| Compound | Space group | System | Theory | Theoretical energy gap between occupied and unoccupied states [eV] |
|---|---|---|---|---|
| SiGe | R-3m | As substituting for Ge (next to 4 Ge), 1 in 16 | GGA-PBE | 0.000 |
| AgCrSe2 | R3m | Pb substituting for Ag, under +1% of biaxial strain in the (0001) plane, 1 in 7 | AM05 | 0.000 |